Task: estimate the r²SCAN+rVV10 result for strontium sulfide (SrS<sub>2</sub>) in I4/mcm, No. 140.
Answer: net magnetic moment 0.00 μB/atom

Q: What does r²SCANh give for Hf<sub>7</sub>Sn<sub>8</sub>GeO<sub>32</sub> in Fmmm, No. 69?
A: The net magnetic moment is 0.00 μB/atom.

Task: estimate the r²SCAN result for manganese niobium selenide (MnNbSe<sub>5</sub>) in P2<sub>1</sub>/m, No. 11 (remark: the magnetic order is undecided).
Answer: net magnetic moment 0.00 μB/atom

Task: estimate the r²SCAN result for TiTa<sub>2</sub>Nb<sub>2</sub> intermetallic in C2/m, No. 12.
Answer: net magnetic moment 0.00 μB/atom

Task: estimate the r²SCAN result for LaGeBO5 in P3121.
Answer: net magnetic moment 0.00 μB/atom

Task: estimate the r²SCAN result for gadolinium iridium boride (GdIr<sub>3</sub>B<sub>2</sub>) in P6/mmm, No. 191 (remark: the magnetic order is undecided).
Answer: net magnetic moment 0.00 μB/atom

Task: estimate the r²SCAN+rVV10 result for Cu<sub>2</sub>CdSnTe<sub>2</sub>Se<sub>2</sub> in Fmm2, No. 42.
Answer: net magnetic moment 0.00 μB/atom

Task: estimate the r²SCAN result for manganese cobalt silicide (Mn<sub>3</sub>CoSi<sub>4</sub>) in R3, No. 146.
Answer: net magnetic moment 0.78 μB/atom

Q: What does HSE06 give for ZnGa<sub>2</sub>O<sub>4</sub> spinel?
A: The net magnetic moment is 0.00 μB/atom.

Q: What does r²SCAN give for Zr3SnC in Cmcm?
A: The net magnetic moment is 0.00 μB/atom.

Task: estimate the r²SCAN result for calcium platinum silicide (CaPt<sub>4</sub>Si<sub>2</sub>) in P4<sub>2</sub>/mnm, No. 136.
Answer: net magnetic moment 0.00 μB/atom

Task: estimate the HSE06 result for AgCuZnSiTe<sub>4</sub> in I-4, No. 82.
Answer: net magnetic moment 0.00 μB/atom

Q: What does r²SCAN+rVV10 give for CsNa5Bi2 in Immm?
A: The net magnetic moment is 0.00 μB/atom.

Q: What does r²SCANh give for Cu<sub>16</sub>HgZn<sub>7</sub>Ge<sub>8</sub>S<sub>32</sub> in P-42m, No. 111?
A: The net magnetic moment is 0.00 μB/atom.

Task: estimate the r²SCAN+rVV10 result for KYSe2 in R-3m.
Answer: net magnetic moment 0.00 μB/atom

Task: estimate the r²SCAN+rVV10 result for Pb<sub>5</sub>TeS<sub>4</sub> in R-3m, No. 166.
Answer: net magnetic moment 0.00 μB/atom

Q: What does r²SCAN give for lanthanum iridium oxide (La<sub>3</sub>IrO<sub>7</sub>) in Cmcm, No. 63?
A: The net magnetic moment is 0.00 μB/atom.

Q: What does r²SCAN+rVV10 give for RhSe<sub>2</sub>Cl<sub>7</sub> in P2<sub>1</sub>/c, No. 14?
A: The net magnetic moment is 0.00 μB/atom.

Task: estimate the r²SCAN+rVV10 result for LiSiF<sub>5</sub> in P-1, No. 2.
Answer: net magnetic moment 0.00 μB/atom

Task: estimate the r²SCAN result for calcium lanthanum tantalum oxide (Ca<sub>2</sub>LaTaO<sub>6</sub>) in Pc, No. 7.
Answer: net magnetic moment 0.00 μB/atom

Task: estimate the r²SCAN result for calcium gallium selenide (CaGa<sub>2</sub>Se<sub>4</sub>) in Cccm, No. 66.
Answer: net magnetic moment 0.00 μB/atom

Task: estimate the HSE06 result for lithium cadmium indium sulfide (LiCd<sub>2</sub>InS<sub>4</sub>) in Cm, No. 8.
Answer: net magnetic moment 0.00 μB/atom

Q: What does r²SCAN+rVV10 give for tetragonal PbTeO<sub>3</sub>?
A: The net magnetic moment is 0.00 μB/atom.

Task: estimate the r²SCAN result for Sc<sub>2</sub>Ge<sub>3</sub>O<sub>9</sub> in P6<sub>3</sub>/mcm, No. 193.
Answer: net magnetic moment 0.00 μB/atom

Task: estimate the HSE06 result for lead titanium oxide (PbTi<sub>2</sub>O<sub>6</sub>) in C2/m, No. 12.
Answer: net magnetic moment 0.00 μB/atom

Q: What does r²SCAN give for ScMn2Al5 in I4/mmm?
A: The net magnetic moment is 0.00 μB/atom.

Q: What does r²SCAN give for calcium bismuth oxide (CaBiO<sub>3</sub>) in P2<sub>1</sub>/c, No. 14?
A: The net magnetic moment is 0.00 μB/atom.

Task: estimate the r²SCANh result for Bi<sub>3</sub>Ta<sub>12</sub>SbO<sub>36</sub> in Cm, No. 8.
Answer: net magnetic moment 0.00 μB/atom

Q: What does rev-vdW-DF2 give for GeSi<sub>15</sub>F<sub>64</sub> in P-43m, No. 215?
A: The net magnetic moment is 0.00 μB/atom.

Q: What does r²SCAN give for MnFeAl in P63/mmc?
A: The net magnetic moment is 1.98 μB/atom.

Task: estimate the r²SCAN result for Ba<sub>2</sub>Pd intermetallic in Pnma, No. 62.
Answer: net magnetic moment 0.00 μB/atom

Q: What does r²SCAN give for barium rhodium germanide (BaRhGe<sub>3</sub>) in I4mm, No. 107?
A: The net magnetic moment is 0.00 μB/atom.